Computed values

When AgZnGaS3 (space group Cm) is calculated with rev-vdW-DF2, the formation enthalpy is -0.67 eV/atom.

We ran PBEsol on TiRu₂AgAl₂ (space group Cmmm, no. 65) and found that its formation enthalpy is -0.48 eV/atom.

We ran PET-MAD-S 1.6 (machine-learned potential) on Hg3Zn2S5 (space group Imm2) and found that its formation enthalpy is -0.53 eV/atom.

We ran GAM on BaSrLaNbO₆ (space group Cm, no. 8) (remark: doubtful: it includes the strain energy of another functional's geometry) and found that its formation enthalpy is -2.64 eV/atom.

When BeHg3Te4 (space group P-4m2) is calculated with N12, the formation enthalpy is -0.12 eV/atom.

When Ir2ZnAl (space group P4/mmm) is calculated with HSE06, the formation enthalpy is -0.77 eV/atom.

When ScBr2Cl (space group P1) is calculated with LDA, the formation enthalpy is -2.25 eV/atom.

We ran PBEsol on Na₂LiInBr₂Cl₄ (space group P1, no. 1) and found that its formation enthalpy is -1.53 eV/atom.

We ran r2SCAN+rVV10 on Mg₄HgSe₂Te₃ (space group Imm2, no. 44) and found that its formation enthalpy is -1.00 eV/atom.

When MgAl₂ZrO₆ (space group P3̄m1, no. 164) is calculated with r2SCAN, the formation enthalpy is -3.21 eV/atom.

When In3GaAs2P2 (space group Pmm2) is calculated with MS-PBEl (remark: doubtful: it includes the strain energy of another functional's geometry), the formation enthalpy is -0.25 eV/atom.

When ZrZn2 (space group P63/mmc) is calculated with HSE06, the formation enthalpy is -0.24 eV/atom. In the lab, ZrZn2 (Fd-3m) shows a formation enthalpy of -148 kJ/mol, or -0.512 eV/atom (298 K).

We ran MS2 on Pt₂GeSi (space group Fm3̄m, no. 225) and found that its formation enthalpy is -0.12 eV/atom.

When WNb₃Si₃Ge (space group Pm, no. 6) is calculated with PET-OMat-S (machine-learned potential), the formation enthalpy is -0.22 eV/atom.

We ran SevenNet-l3i5 (machine-learned potential) on LaMoN₃ (space group Pmc2₁, no. 26) and found that its formation enthalpy is -0.92 eV/atom.

When Be₃HgS₄ (space group Cmmm, no. 65) is calculated with r2SCAN, the formation enthalpy is -0.33 eV/atom.